When the (11-20) surface of InGaPAs in R3m (6.1 Å film) is calculated with PET-MAD-S 1.6 (machine-learned potential), the surface energy per unit area is 0.65 J m-2.